First-principles data

α-Al2O3 [R-3c], Ga on Al's site next to a vacancy of O, net spin 0 μB at charge +2 and 1 μB at charge +1, in a metastable form at charge +1
functional: r2SCAN
remark: one charge is never the lowest (negative U); such values missed their lab check
emission width at 0 K (electron capture at charge +2): 0.73 eV
emission width at 0 K (hole capture at charge +1): 0.71 eV

4H-SiC, vacancy-O pair (V_C–O_C), C(h) and C(k) sites, total magnetization 1 μ_B (q = +1) and 0 μ_B (q = 0)
functional: DD-r2SCAN
remark: such values missed their lab check
emission width at 0 K (electron capture at charge +1): 0.42 eV
emission width at 0 K (hole capture at charge 0): 0.39 eV

monoclinic HfO2 [No. 14], Nb-In pair (Nb_Hf–In_Hf), spin state with total moment 1 μB for defect charge -1 and 2 μB for defect charge -2, metastable form of the defect at charge -1
functional: HISS
remark: the pair isn't bound at some charges; the host also self-traps holes; such values missed their lab check
emission width at 0 K (hole capture at charge -2): 0.58 eV